Computed values

Crystal	Space group	Case	Functional	Remark	E_surf [J m-2]
In₂Ga₃P₂Sb₃	Cm, monoclinic	(010) face, 8.5 Å thick layer	r²SCAN	-	0.52
Au₃In₄Sn₂	I4̄m2, tetragonal	(100) face, 4.6 Å thick layer	vdW-DF	doubtful: it includes the strain energy of another functional's geometry	0.48
Hf₂Ti₄In₂C	I4/mmm, tetragonal	(101) face, 9.8 Å thick layer	r²SCAN	doubtful: the cells may differ in a second way, such as a distortion that only some of them made, so their differences needn't come from the stated change	1.74
Sr₂PbGe₂	Cmmm, orthorhombic	(100) face, 6.0 Å thick layer	PBEsol	-	0.81
Cu₇Al	R3̄m, rhombohedral	(112̄0) face, 3.9 Å thick layer	HSE06	doubtful: it includes the strain energy of another functional's geometry	1.42
Co₃PdNi₃	I4mm, tetragonal	(100) face, 6.3 Å thick layer	WC	doubtful: it includes the strain energy of another functional's geometry	2.76
HfS	I4₁md, tetragonal	(110) face, 13.1 Å thick layer	PBEsol	-	1.85
WNi₃Zn₂	P4/mmm, tetragonal	(101) face, 10.3 Å thick layer	PET-MAD-S 1.6 (machine-learned potential)	-	2.44
KZnP	P6₃/mmc, hexagonal	(112̄0) face, 8.1 Å thick layer	LDA	-	0.71
Ti₄NbCN₄	I4/mmm, tetragonal	(001) face, 10.6 Å thick layer	PBEsol	-	1.61
Sr₂MgPt₂Sn₃	Cm, monoclinic	(010) face, 11.1 Å thick layer	r²SCAN	-	0.95
Ti₃Pd₃Ge₂Si	P6̄2m, hexagonal	(101̄0) face, 5.7 Å thick layer	HSE06	doubtful: it includes the strain energy of another functional's geometry	2.12
CaLaPd₄Ge₂	P6̄m2, hexagonal	(112̄0) face, 8.7 Å thick layer	PET-OMat-S (machine-learned potential)	-	0.93
LaCuZnGa₂	I4̄m2, tetragonal	(100) face, 8.5 Å thick layer	PBEsol	-	1.39
NiBi₂	Pa3̄, cubic	(110) face, 6.9 Å thick layer	PBEsol	-	0.56
Na₂LiRhH₆	Fm3̄m, cubic	(110) face, 7.6 Å thick layer	HSE06	-	0.54